Simulation summary

A vacancy of Al in θ-Al2O3 (C2/m) (charge -2, spin 1/2, on the Al site with 4 O at a mean 1.77 Å, about Cs symmetry, nucleus: O with 2 Al at 1.89 to 1.90 Å, with the most spin) was studied in r2SCAN on HSE06 geometries, where its quadrupole coupling eQVzz/h of ¹⁷O equals -14.7 MHz and its net spin on the atom (in its Voronoi cell) equals 0.858 electrons.
Within r²SCAN, the vacancy–chlorine complex (Vac_C–Cl_C) in 4H-SiC (No. 186) (on the hexagonal site of C and the hexagonal site of C, net spin 1 μB at charge +2 and 0 μB at charge +1, in a metastable form at charge +2) (remark: this method missed its lab check) is found to have a transition level above valence band (+2/+1) of 0.93 eV and a transition level below conduction band (+2/+1) of 1.67 eV.
Within PBEsol on HSE06 geometries, iron at the tin position (Fe_Sn) in rutile SnO2 (charge -1, spin 5/2, about D2h symmetry, nucleus: Sn with 6 O at 2.03 to 2.08 Å, 3.69 Å from the atom with the most spin, mean of 8 alike) (remark: the isotropic part lacks core polarization) is found to have an isotropic ¹¹⁹Sn hyperfine coupling a of -32.4 MHz and an axial ¹¹⁹Sn hyperfine coupling b (A∥ = a + 2b) of -1.35 MHz.
The etch step *ZrF5 + HCl(g) → *ZrF5-Cl + H (on 1 O) (HCl splitting its H-Cl bond) on fluorinated monoclinic ZrO2(-111), with 18.0 F per nm² (1.33 nm² cell) was studied in HSE06-D3(BJ)//r2SCAN+rVV10 (remark: not checked against measurements; the surface is metastable, as it has a lower form), where its adsorption energy before reaction (negative if bound) equals -0.39 eV.